First-principles data

[DFT-PBE] beta-quartz-type beryllium fluoride (remark: doubtful: it includes the strain energy of another functional's geometry): structural energy difference relative to the P3121 form = 31.32 meV/atom
[DFT (r2SCAN)] α-cristobalite SiO2 (P41212) (remark: doubtful: it includes the strain energy of another functional's geometry): structural energy difference relative to the P3121 form = 6.10 meV/atom